HSE06 hybrid DFT run on monoclinic HfO2 [P21/c], Ni on Hf's site (remark: this method missed its lab check) finished: most positive stable charge state = 2 e
r2SCAN with HSE06 band edges run on zinc-blende GeSi, interstitial F atom (remark: a lower state may be missing) finished: most positive stable charge state = 1 e, lowest stable defect charge state = -1 e
DD-RSH-CAM run on alpha-silicon nitride, Br substitutional on N, Wyckoff 6c, CN = 3 (Si), d_avg = 1.73 Å (remark: a further charge may be stable) finished: most positive stable charge state = 2 e
DD-RSH-CAM run on tungstenite (tungsten disulfide) [P6_3/mmc], Fe substitutional on W (remark: this method missed its lab check) finished: most positive stable charge state = 0.00 e